Computed values

Crystal; Space group; Method; Result
Y3Ru; Cmcm; r²SCAN; "Im ε_inter at ħω = 0.5 eV 57; Im ε_inter at ħω = 0.75 eV 41; Im ε_inter at ħω = 1 eV 40; Im ε_inter at ħω = 1.25 eV 26; Im ε_inter at ħω = 1.5 eV 22; Im ε_inter at ħω = 2 eV 19"
orthorhombic Al1 C1 Co2 Y1; Cmcm; r²SCAN; "Im ε_inter at ħω = 3 eV 12; Im ε_inter at ħω = 5 eV 7.3"
orthorhombic La3 Ni2 Sn3; Cmcm; r²SCAN; "Im ε_inter at ħω = 0.5 eV 39; Im ε_inter at ħω = 0.75 eV 33; Im ε_inter at ħω = 1 eV 25; Im ε_inter at ħω = 1.25 eV 19; Im ε_inter at ħω = 1.5 eV 19; Im ε_inter at ħω = 2 eV 18"
orthorhombic Co1 Nb1; Pnma; r²SCAN; "Im ε_inter at ħω = 0.5 eV 76; Im ε_inter at ħω = 0.75 eV 55; Im ε_inter at ħω = 1 eV 47; Im ε_inter at ħω = 1.25 eV 42; Im ε_inter at ħω = 1.5 eV 40; Im ε_inter at ħω = 2 eV 36"
cubic In1 Mn4 Nb1; F-43m; r²SCAN; "Im ε_inter at ħω = 0.5 eV 95; Im ε_inter at ħω = 0.75 eV 57; Im ε_inter at ħω = 1 eV 45; Im ε_inter at ħω = 1.25 eV 37; Im ε_inter at ħω = 1.5 eV 37; Im ε_inter at ħω = 2 eV 30"
rhombohedral Ni1 Pd1 Pt2; R-3m; r²SCAN; "Im ε_inter at ħω = 0.5 eV 74; Im ε_inter at ħω = 0.75 eV 80; Im ε_inter at ħω = 1 eV 60; Im ε_inter at ħω = 1.25 eV 34; Im ε_inter at ħω = 1.5 eV 27; Im ε_inter at ħω = 2 eV 21"
monoclinic Ge2 Ru1 Tb2; C2/m; r²SCAN; "Im ε_inter at ħω = 0.5 eV 30; Im ε_inter at ħω = 0.75 eV 33; Im ε_inter at ħω = 1 eV 26; Im ε_inter at ħω = 1.25 eV 22; Im ε_inter at ħω = 1.5 eV 20; Im ε_inter at ħω = 2 eV 16"
SrPdPtAl2; P4/nmm; r²SCAN; "Im ε_inter at ħω = 3 eV 4.3; Im ε_inter at ħω = 5 eV 4.3"
monoclinic Al1 Ge2 Sr2; C2/m; r²SCAN; "Im ε_inter at ħω = 0.5 eV 38; Im ε_inter at ħω = 0.75 eV 25; Im ε_inter at ħω = 1 eV 12; Im ε_inter at ħω = 1.25 eV 8.3; Im ε_inter at ħω = 1.5 eV 7.1; Im ε_inter at ħω = 2 eV 13"
tetragonal Ca1 Ga4 Pt3; P4/mmm; r²SCAN; "Im ε_inter at ħω = 0.5 eV 91; Im ε_inter at ħω = 0.75 eV 60; Im ε_inter at ħω = 1 eV 47; Im ε_inter at ħω = 1.25 eV 24; Im ε_inter at ħω = 1.5 eV 15; Im ε_inter at ħω = 2 eV 8.1"
monoclinic Pt8 Sb2 Y1; C2/m; r²SCAN; "Im ε_inter at ħω = 3 eV 14; Im ε_inter at ħω = 5 eV 8.2"
tetragonal La2 Ru1; P4_2/mnm; r²SCAN; "Im ε_inter at ħω = 3 eV 16; Im ε_inter at ħω = 5 eV 5.6"